In(101) on Sr-ended SrMoO3(001) (cubic perovskite structure) by r2SCAN+rVV10 → interface separation energy 0.83 J/m2, adhesion work (no more than twice the surface energy of the metal) 0.83 J/m2, angle of contact 53 deg
Mg(0001) on top of LiF(110) (rock salt type) by r2SCAN+rVV10 (remark: this method failed a lab check: a work of adhesion's change between two substrates) → interface separation energy 0.44 J/m2, adhesion work (no more than twice the surface energy of the metal) 0.44 J/m2, angle of contact 110 deg
CdTe(110) with a LaCuOS(102) overlayer by r2SCAN+rVV10 → work of separation per unit area 0.38 J/m2, shortest interatomic distance across the interface 2.27 angstrom, interfacial dipole energy -0.46 eV
Tl(0001) on top of TaN(10−10) (tungsten carbide structure) by r2SCAN+rVV10 → interface separation energy 1.07 J/m2, adhesion work (no more than twice the surface energy of the metal) 0.94 J/m2, angle of contact 0 deg, interfacial separation 2.60 angstrom
K2S(110) with a GaP(110) overlayer by r2SCAN+rVV10 → work of separation per unit area 0.68 J/m2, shortest interatomic distance across the interface 2.34 angstrom, interfacial dipole energy 2.82 eV
CaF2(111) with a NiGe(101) overlayer by r2SCAN+rVV10 (remark: this method failed a lab check: work of separation) → work of separation per unit area 0.33 J/m2
Bi(0001) on top of Nb-terminated Nb2AlC(0001) (211 MAX type) by r2SCAN+rVV10 → interface separation energy 1.86 J/m2, adhesion work (no more than twice the surface energy of the metal) 0.62 J/m2, angle of contact 0 deg, interfacial separation 2.47 angstrom
Sr3SiO5(110) with a Mo5Si3(101) overlayer by r2SCAN+rVV10 (remark: this method failed a lab check: work of separation) → work of separation per unit area 1.57 J/m2
P-6m2 MoP(10-11) on P21/m MoTe2(001) by r2SCAN+rVV10 → work of separation per unit area 1.20 J/m2, shortest interatomic distance across the interface 2.64 angstrom, interfacial contact potential -0.52 eV
Y(0001) on top of Ti-terminated TiB2(0001) (aluminium diboride type) by r2SCAN+rVV10 → interface separation energy 3.25 J/m2, adhesion work (no more than twice the surface energy of the metal) 2.42 J/m2, angle of contact 0 deg, interfacial separation 2.79 angstrom
Ca4P2O(001) with a FeSi(100) overlayer by r2SCAN+rVV10 → work of separation per unit area 2.19 J/m2, shortest interatomic distance across the interface 2.32 angstrom, interfacial dipole energy 1.84 eV
P63/mcm Zr5Si3(0001) on Fd-3m TiW(111) [bcc (111)] by r2SCAN+rVV10 → work of separation per unit area 4.82 J/m2, shortest interatomic distance across the interface 2.53 angstrom, interfacial contact potential -0.43 eV
Fm-3m BaO(100) on Fm-3m ZrO2(110) by r2SCAN+rVV10 → work of separation per unit area 1.42 J/m2, shortest interatomic distance across the interface 2.04 angstrom, interfacial dipole energy -2.04 eV
Pm-3m HoHg(110) on Fd-3m La2Zr2O7(110) by r2SCAN+rVV10 (remark: this method failed a lab check: work of separation) → work of separation per unit area 1.32 J/m2
RhF3(0001) with a TaNi3(001) overlayer by r2SCAN+rVV10 (remark: this method failed a lab check: work of separation) → work of separation per unit area 2.99 J/m2
KAuO2(001) with a WS2(0001) overlayer by r2SCAN+rVV10 → work of separation per unit area 0.29 J/m2, shortest interatomic distance across the interface 3.16 angstrom, interfacial dipole energy 2.63 eV